DFT results

formula  system  method  remark  thermochemical threshold energy at 0 K [eV]
the gas-phase dissociative ionization e⁻ + C3H6 → C2H3 + CH3⁺ + 2 e⁻  parent molecule: propene  ωB97M-V//ωB97X-D3(BJ)  -  14.07
gas-phase electron-impact dissociative ionization e + MoO2(OH) → MoO(OH)⁺ + O + 2e  -  CCSD(T)//ωB97X-D3(BJ)  not checked against measurements; some of this molecule's thresholds have a large triples correction  14.38
gas-phase dissociative ionization e⁻ + MoO2Cl2(SMe2) → MoO2Cl(SMe2) + Cl⁺ + 2 e⁻  -  B2GP-PLYP-D3(BJ)//ωB97X-D3(BJ)  not checked against measurements  16.45
dissociative electron attachment to gas-phase TeCl producing Te⁻ and Cl  -  r2SCAN-D4//ωB97X-D3(BJ)  not checked against measurements  0.79
dissociative (e,2e) reaction of gas-phase CH3Cl leading to neutral CH3 and the Cl⁺ ion  -  CCSD(T)//ωB97X-D3(BJ)  -  16.40
gas-phase dissociative electron attachment e⁻ + Mo(NtBu)(NMe2) → Mo(NtBu)⁻ + NMe2  -  PBE0-D3(BJ)//ωB97X-D3(BJ)  not checked against measurements  2.85
gas-phase dissociative electron attachment e⁻ + Ta(vinyl)F4 → TaF4 + C2H3⁻  -  ωB97M-V//ωB97X-D3(BJ)  not checked against measurements  2.68
the gas-phase dissociative ionization e⁻ + TeMe(CF3) → TeMe⁺ + CF3 + 2 e⁻  -  ωB97M-V//ωB97X-D3(BJ)  not checked against measurements  10.64